Simulation summary

r2SCAN predicts that Hf3Zr3CoAs2 in P-62m has a NN Hf–Co separation of 2.54 angstrom and a NN Zr–As separation of 2.87 angstrom.

r2SCAN+rVV10 predicts that C8H12N6O6 in P2_1/c has a NN H–N separation of 1.01 angstrom, a NN C–O separation of 1.24 angstrom and a NN C–N separation of 1.33 angstrom.